{"formula": "the reaction Ir(acac)(CO)* → Ir(acac)* + CO* on Ir(100)", "case": "acac: acetylacetonate", "xc": "r2SCAN+rVV10//rev-vdW-DF2", "remark": "this method puts whole depositions too far uphill", "reaction energy with each species adsorbed separately [eV]": -0.22}